{"compound": "Zr(NEtMe)4 adsorbed on amorphous SiO2 with 4.1 Si-CH3 per nm²", "system": "coverage 0.69 × 10¹⁴ cm⁻², molecular state", "method": "ωB97M-V//r2SCAN+rVV10", "remark": "not checked against measurements; one small patch, and a learned potential made the glass", "adsorption energy (negative if bound) [eV]": -1.00}